Calculated properties

DFT-r2SCAN run on low-density amorphous InGaZnO₄ (5.24 g/cm³), In atom (bonded to 5 O; 3.75 Å from the defect) at an O vacancy (charge 0; the missing O was bonded to 1 Ga and 3 Zn; nearest metals Ga at 1.6 Å, Zn at 1.7 Å, Zn at 2.5 Å, Zn at 2.6 Å and Zn at 3.7 Å) (remark: such values missed their lab check, which had only other elements; a learned potential made the glass) finished: C_Q (e²qQ/h) of ¹¹⁵In = 188 MHz, quadrupole asymmetry parameter η = 0.41
DFT (LDA) run on wurtzite Al₀.₇₅Sc₀.₂₅N with Mg on 12.5% of the cation sites and compensating vacancies on 4.17% of the N sites, stress-free, one quasi-random Al30Sc12Mg6N46 cell finished: piezoelectrically stiffened longitudinal sound velocity along the c axis = 8.32 km s⁻¹
scalar-relativistic r2SCAN run on free pair of neutral lithium and xenon atoms, lowest electronic state found, the interaction energy over the bare nuclei's repulsion (remark: not checked against measurements) finished: ratio of the interatomic potential to the unscreened nuclear Coulomb repulsion at 0.1 Å = 0.461, ratio of the interatomic potential to the unscreened nuclear Coulomb repulsion at 0.125 Å = 0.399, ratio of the interatomic potential to the unscreened nuclear Coulomb repulsion at 0.15 Å = 0.350, ratio of the interatomic potential to the unscreened nuclear Coulomb repulsion at 0.2 Å = 0.277, ratio of the interatomic potential to the unscreened nuclear Coulomb repulsion at 0.25 Å = 0.220, ratio of the interatomic potential to the unscreened nuclear Coulomb repulsion at 0.3 Å = 0.176
ωB97M-V//ωB97X-D3(BJ) run on the gas-phase dissociation Mg(NH2)(OiPr)⁺ → Mg(NH2)⁺ + OiPr (remark: not checked against measurements) finished: dissociation energy D_0 = 2.55 eV
r2SCAN+rVV10 with HSE06 band edges run on zinc-blende indium(III) arsenide in F4̄3m, no. 216, lithium substituting for indium, in the growth that favours it most, with chemical potentials relative to the elements of -1.14 eV for Li and -0.72 eV for In (remark: not checked against measurements) finished: ΔEf(q = -2) with the Fermi energy at the VBM = 2.19 eV, E_form (EF at midgap) = 1.76 eV
r2SCAN+rVV10 run on clean C54 TiSi₂(001) surface, In atom (in C2H6In; bonded to 2 C, and to 2 Si and 2 Ti of the surface) of reacted InMe3 (split into C2H6In (on Si and Ti) and CH3 (on Si)), coverage 0.64 per nm² (remark: the thin slab distorts; the surface is metastable, as it has a lower form; other products may be lower) finished: height h above the top non-H atom of the adsorbate-free slab = 2.0 Å
r2SCAN+rVV10 run on a free-standing (110) film of 6 cation layers cut from tetragonal (P42/nmc) ZrO2, indexed on a 3.6 × 3.6 × 5.2 Å cell, with 1 HCl taken up on each face per 26 Å² cell (remark: not checked against measurements; the film left that phase as it relaxed, and what it became depends on the search) finished: excess normal force per unit width per face along the 5.08 Å cell edge (positive in tension) = -5.12 N/m, excess stress per surface transverse to the 5.08 Å cell edge (positive values tensile) = -0.16 N/m, excess shear stress abs(σ12) per slab surface (axis 1 along the 5.08 Å lattice vector) = 1.48 N/m
CCSD(T) with measured sublimation enthalpies run on the reaction 5 Zn(C2H5)2(g) + MoF5(g) → Mo(s) + 5 Zn(C2H5)F(g) + 5 C2H4(g) + 5/2 H2(g) finished: 298 K reaction enthalpy = 0.54 eV
HSE06-D3(BJ)//r2SCAN+rVV10 run on Si(001)-(2×1) with all other surface sites capped by H, reaction H* + Cl* → HCl(g) (recombinative desorption) at the two atoms of one dimer (Si-H and Ge-Cl), 2.36 nm² cell (remark: r2SCAN+rVV10 missed its lab check on barriers; no saddle was found) finished: activation energy barrier (Ea) = 2.48 eV
LAK on r2SCAN geometries run on amorphous In-Ga-Zn oxide (In:Ga:Zn = 1:3:2), Zn atom (bonded to 4 O; 2.82 Å from the defect) at interstitial H (charge -1; as H on metal; nearest metals In at 1.8 Å, Ga at 2.7 Å, Ga at 2.7 Å, Zn at 2.8 Å and Zn at 2.9 Å) (remark: such values missed their lab check; a learned potential made the glass; usually not the lowest form at this charge) finished: ⁶⁷Zn C_Q = 21.5 MHz
DLPNO-CCSD(T)/CBS//B3LYP-D4 plus ωB97M-V/SMD solvation run on aq. H₂O₂ oxidation of GeH₃-SiH₃ (Ge-Si bond, SiGe cluster model), 3 further explicit waters, etchant at 1 mol/L, an alternative to the lowest path found, one-step oxidation (remark: this method missed its lab check; ωB97M-V's barriers for Ge and SiGe are far above those from measured etch rates) finished: maximum Gibbs energy rise from the reactants or any minimum to a later transition state at 25 °C = 141.4 kJ/mol
PBE0-D3(BJ)//ωB97X-D3(BJ) run on the gas-phase dissociative ionization e⁻ + WF2Cl3 → WFCl3⁺ + F + 2 e⁻ (remark: not checked against measurements) finished: thermodynamic energy threshold E_thr at 0 K = 12.67 eV
r2SCAN with half a core hole run on a-InGaZnO (In:Ga:Zn = 2:1:1), O atom (of a hydroxyl; neighbours In at 2.20 Å (which has 5 O), In at 2.27 Å (6 O), In at 2.42 Å (6 O); H at 0.970 Å; 0.97 Å from the defect) at interstitial H (charge +1; as a hydroxyl; nearest metals In at 2.6 Å, In at 2.7 Å, In at 2.7 Å, Zn at 2.8 Å and Ga at 3.2 Å) (remark: such values missed their lab check; a learned potential made the glass) finished: O K-edge onset energy relative to that of the same atom in the defect-free cell = 2.34 eV, ΔE_centroid (O K-edge XAS, relative to the same atom without the defect) = 1.35 eV
DD-RSH-CAM run on α-aluminum trifluoride, chromium substituting for aluminum (remark: less sure for a partly filled d or f shell; the carriers may be the host's own; a charge may not be stable; the host's gap may be too wide; this method missed its lab check) finished: (+3/+1) CTL above the VBM = 1.39 eV, (+3/+1) CTL below the CBM = 14.13 eV
RPBE//r2SCAN+rVV10 run on W(110) at a terrace loading of 0.9 Br/nm², etch step *WBr3 + *Br → WBr4(g) (the W is an adatom, and takes Br from the terrace), 1.13 nm² cell (remark: not checked against measurements; the initial surface has a lower form) finished: E(adsorbed product, lowest form found) − E(reactant state) = 0.29 eV
r2SCAN + Boltzmann transport with a constant mean free path run on B32 lithium aluminide, r2SCAN structure (remark: this method missed its lab check; the mean Hall coefficient's sign depends on the scattering that is assumed; the bands' parts of the mean Hall coefficient nearly cancel, so unequal scattering could change even its sign) finished: ordinary Hall coefficient R0 in the weak-field limit at 295 K (negative for electron-like carriers) = -1.50 ×10⁻¹⁰ m³/C
transition-state theory on r2SCAN+rVV10 run on bare Cu(111), reaction Ru(EtCp)2 → C14H17Ru* + H* (by C-H scission; Ru(EtCp)2 = bis(ethylcyclopentadienyl)ruthenium) at a full inhibitor layer of iodoethane (bound by EtI → C2H5* + I*; 2.7 per nm²), less one molecule per cell,, 1.48 nm² cell, gas at 10 Pa (remark: not checked against measurements; an unconfirmed saddle; with estimated vibrations) finished: Arrhenius activation energy for reaction from the adsorbed state (250 °C) = 0.87 eV, log10(A / s⁻¹) for the reaction from the adsorbed state at 250 °C = 13.9, log10 of the first-order rate constant for reaction of the adsorbed species, in s⁻¹, at 250 °C = 5.5, log10 of the backward rate constant (s⁻¹) at 250 °C = 5.2, lg of the reactive collision probability at the surface at 250 °C = -3.0
r2SCAN+rVV10 run on freestanding Hf₀.₅Zr₀.₅O₂ membrane with (112) faces and 8 cation layers, derived from the tetragonal P42/nmc polymorph, indexed on a 3.6 × 3.6 × 5.2 Å cell, Hf and Zr in alternate planes, 1×2 cell, bare (remark: not checked against measurements; the film left that phase as it relaxed, and what it became depends on the search; the k-mesh can miss a band edge) finished: energy from the valence band maximum to the vacuum level (average of both surfaces) = 5.84 eV, EA (average of both surfaces) = 1.82 eV, calculated Eg (counting any surface states) = 4.0 eV
HSE06 ΔSCF run on (0001) Al₀.₂₅Ga₀.₇₅N capped with Al₂O₃, O atom (bonded to 2 Al at 1.71 to 1.72 Å with an angle of 141°; 5.7 Å from the defect's centre; 1.5 Å into the amorphous Al2O3 from the interface at the N face (000-1) of Al0.25Ga0.75N) at an O vacancy (charge 0; 2.9 Å into the amorphous Al2O3 from the interface at the N face (000-1) of Al0.25Ga0.75N) in a stack (remark: atoms' shifts narrowly missed their lab check; one small model of the interface; the glass has partly ordered) finished: ΔEB(O 1s) referenced to the average line position inside the a-Al₂O₃ layer without the defect = -1.36 eV
DFT-HSE06 run on monoclinic HfO2 in P21/c, vacancy of O next to a vacancy of O, in its lowest form at each charge (remark: the pair may not be bound; not checked against measurements) finished: Ω_rel for q = +3 with EF at the valence-band maximum = 0.2 Å^3, relaxation volume (charge state +3, electron reservoir at the CBM) = 0.4 Å^3
harmonic transition-state theory on RPBE//rev-vdW-DF2 run on the reaction MoO2Br2* + H* → MoO2Br* + HBr* on Si-terminated tetragonal MoSi2(112) finished: log10 of the site-normalized forward rate constant in s⁻¹ at unit coverages, 200 °C = 2.1, log10 of the site-normalized forward rate constant in s⁻¹ at unit coverages, 300 °C = 4.1, log10 of the site-normalized forward rate constant in s⁻¹ at unit coverages, 400 °C = 5.5
r2SCAN + T-matrix and Boltzmann transport run on zinc-blende gallium(III) phosphide in F4̄3m, no. 216, nitrogen substituting for phosphorus, neutral, 1e20 defects/cm³ (remark: this method missed its lab check) finished: phonon thermal conductivity at 200 K = 122 W m⁻¹ K⁻¹, phonon thermal conductivity at 400 K = 58.6 W m⁻¹ K⁻¹, phonon thermal conductivity at 600 K = 37.3 W m⁻¹ K⁻¹
ωB97X-D3(BJ) run on gaseous SnCl2(OH), name: dichloro(hydroxo)tin finished: zero-point vibrational energy = 0.415 eV, lowest harmonic wavenumber ν̃_min = 98 cm^-1, highest normal-mode frequency (harmonic) = 3864 cm^-1
DFT-r2SCAN run on wurtzite GaN in P63mc, Li on Ga's site, net spin 3 μB at charge +1 and 2 μB at charge 0 (remark: the same atoms are lower as another defect; the spin is unsure; the carrier changes its orbital on the way; one charge would lose its carrier to a band; from an extrapolated curve; such barriers missed their lab check, and real ones can be far lower) finished: non-radiative hole-capture barrier by Marcus theory, starting from charge state 0 = 0.12 eV
r2SCAN with semicore states run on a-InGaZnO (In:Ga:Zn = 4:2:3), O atom (bonded to 2 In, 1 Ga and 1 Zn at 1.88 to 2.24 Å), defect-free, quenched sample 6 (remark: such values missed their lab check; a learned potential made the glass) finished: ¹⁷O quadrupole coupling constant (C_Q) = 2.56 MHz
HSE06-D3(BJ)//r2SCAN+rVV10 run on α-cristobalite SiO2(101) with 4.9 single silanols per nm², reaction O-Hf(NEtMe)3* → O-HfH(NEtMe)2* + MeN=CHMe (β-hydride elimination; following O-H* + Hf(NEtMe)4 → O-Hf(NEtMe)3* + HNEtMe; the grafted Hf is bonded to one O and one OH of the surface), 1.63 nm² cell (remark: not checked against measurements; the saddle may be that of another motion) finished: activation energy barrier (Ea) = 1.77 eV, activation energy of the reverse reaction starting from the adsorbed products = 0.45 eV, effective energy barrier including the desorption step (largest climb from any state to any later state) = 2.24 eV
BEEF-vdW on rev-vdW-DF2 geometries run on pristine (111) facet of Ir, ordered monolayer of the thiol C12H26S (R-SH → RS* + ½ H2, R = dodecyl), 4.49 molecules per nm², 2 per cell (remark: this kind of calculation missed its lab check; such changes were mostly too negative) finished: work function shift ΔΦ on coating = -1.95 eV
DFT-r2SCAN run on osmium in P6₃/mmc, no. 194, free-standing 2.12 nm diameter [2-1-10] nanowire, 69 atoms per repeat, 300 K, current along the wire (remark: not checked against measurements; the k-mesh may miscount a channel) finished: conductance in the ballistic limit = 55.1 G₀, Sharvin conductance per unit cross section GSh/A = 1.21 ×10¹⁵ S/m², (G_bal/A)/(G_bal/A)_bulk = 1.03, CRTA conductivity divided by the bulk value at identical τ = 0.751
DFT-PBEsol run on Pt₂Al₃ in P3̄m1, no. 164, off-center O on Pt's site (remark: not checked against measurements) finished: defect formation energy relative to the lowest-energy O site at the Pt-rich limit where a native defect becomes spontaneous = 0.00 eV, defect formation energy relative to the lowest-energy O site at the Al-rich limit where a native defect becomes spontaneous = 0.00 eV, defect formation energy relative to the lowest-energy O site, with chemical potentials halfway between their extremes = 0.00 eV
DFT-r2SCAN run on L12 Al3Sc(111) / CsCl-type RhAl(110) junction, listed from the bottom up, matched at 5:12 surface cells, strained by up to 1.5%, each crystal's close-packed rows turned from the last one's by 19° (remark: an idealized interface) finished: interlayer spacing (between the lower Al3Sc and the upper RhAl) = 2.37 Å, shortest Al-Al distance (between the lower Al3Sc and the upper RhAl) = 2.60 Å, shortest Al–Rh bond length across the Al₃Sc(bottom)/RhAl(top) interface = 2.47 Å, shortest Sc–Al bond length across the Al₃Sc(bottom)/RhAl(top) interface = 2.72 Å, shortest Sc–Rh bond length across the Al₃Sc(bottom)/RhAl(top) interface = 2.61 Å
DFT-r2SCAN run on zinc-blende aluminium phosphide in F4̄3m, no. 216, tin substituting for phosphorus (remark: this charge state isn't settled) finished: Bader charge of the Sn atom in charge state +2 = -0.86 e, Bader charge of the Sn atom in charge state +1 = -1.28 e
DFT-r2SCAN run on 4H-SiC in P63mc, Al on Si's site, 4H polytype, hexagonal (h) Si site, charge -1 finished: nearest-neighbor Al–C distance (4 C atoms) = 1.97 Å, k_stretch(Al–C) for the 4 nearest C atoms = 8.9 eV/Å²